Computed values

crystal; space group; theory; result
YPtAs (yttrium platinum arsenide); P6_3/mmc; r2SCAN; "mean net atomic charge of Y from Bader analysis 1.85 e; mean net atomic charge of Pt from Bader analysis -1.19 e; mean net atomic charge of As from Bader analysis -0.66 e"
MgRh2Sn; Fm-3m; r2SCAN; "mean net atomic charge of Mg from Bader analysis 1.62 e; mean net atomic charge of Rh from Bader analysis -1.07 e; mean net atomic charge of Sn from Bader analysis 0.52 e"
YAgAuZn; F-43m; r2SCAN; "mean net atomic charge of Y from Bader analysis 1.75 e; mean net atomic charge of Ag from Bader analysis -0.62 e; mean net atomic charge of Au from Bader analysis -1.26 e; mean net atomic charge of Zn from Bader analysis 0.12 e"
Hg2Ba5Sb4O2; C2/m; r²SCAN+rVV10; "mean net atomic charge of Ba from Bader analysis 1.36 e; mean net atomic charge of Hg from Bader analysis -0.30 e; mean net atomic charge of Sb from Bader analysis -0.83 e; mean net atomic charge of O from Bader analysis -1.45 e"
NiCuAs; P4/nmm; r2SCAN; "mean net atomic charge of Ni from Bader analysis 0.07 e; mean net atomic charge of Cu from Bader analysis 0.28 e; mean net atomic charge of As from Bader analysis -0.34 e"
intermetallic Ti2NbMo3; Imma; r2SCAN; "mean net atomic charge of Ti from Bader analysis 1.12 e; mean net atomic charge of Nb from Bader analysis 0.44 e; mean net atomic charge of Mo from Bader analysis -0.89 e"
MgZn14Ga; Amm2; r2SCAN; "mean net atomic charge of Mg from Bader analysis 1.57 e; mean net atomic charge of Zn from Bader analysis -0.07 e; mean net atomic charge of Ga from Bader analysis -0.52 e"
AgCr2O6 (silver chromium oxide); P-1; r²SCAN+U; "mean net atomic charge of Ag from Bader analysis 0.94 e; mean net atomic charge of Cr from Bader analysis 2.15 e; mean net atomic charge of O from Bader analysis -0.87 e"
Rb2Cd3Cl8 (rubidium cadmium chloride); C2/m; r²SCAN+rVV10; "mean net atomic charge of Rb from Bader analysis 0.88 e; mean net atomic charge of Cd from Bader analysis 1.23 e; mean net atomic charge of Cl from Bader analysis -0.68 e"
Ti11Sb5 (titanium antimonide); I422; r2SCAN; "mean net atomic charge of Ti from Bader analysis 0.79 e; mean net atomic charge of Sb from Bader analysis -1.74 e"
CaPO3; P2_1/c; r2SCAN; "mean net atomic charge of Ca from Bader analysis 1.66 e; mean net atomic charge of P from Bader analysis 3.03 e; mean net atomic charge of O from Bader analysis -1.56 e"
Sr5Ca5Bi6; Amm2; r²SCAN+rVV10; "mean net atomic charge of Sr from Bader analysis 1.25 e; mean net atomic charge of Ca from Bader analysis 1.35 e; mean net atomic charge of Bi from Bader analysis -2.07 e"
intermetallic Y2RhCu2; C2/m; r2SCAN; "mean net atomic charge of Y from Bader analysis 1.61 e; mean net atomic charge of Rh from Bader analysis -1.46 e; mean net atomic charge of Cu from Bader analysis -0.88 e"
CdGa2I6; R3; r²SCAN+rVV10; "mean net atomic charge of Cd from Bader analysis 0.90 e; mean net atomic charge of Ga from Bader analysis 0.74 e; mean net atomic charge of I from Bader analysis -0.40 e"
EuMgH4; Cmc21; r2SCAN; "mean net atomic charge of Eu from Bader analysis 1.47 e; mean net atomic charge of Mg from Bader analysis 1.65 e; mean net atomic charge of H from Bader analysis -0.78 e"
CaNi2As2; I4/mmm; r2SCAN; "mean net atomic charge of Ca from Bader analysis 1.41 e; mean net atomic charge of Ni from Bader analysis -0.05 e; mean net atomic charge of As from Bader analysis -0.65 e"